DFT results

According to HISS, a Si dangling bond (backed by three Si) near the interface of HfSiO4 on Si(001) (0.6 Å into the Si from interface 1, the upper (001) face of Si against HfSiO4, total charge 0, reaction: Si• + H2S → Si-SH + H) (remark: one path at one site in one model; the released atom ends up bonded, not free; an end point may not be fully relaxed; the path dips below its start; not checked against measurements) has an initial-state energy on the reaction path, measured from the bare neutral dangling bond and isolated H₂S of 0.55 eV.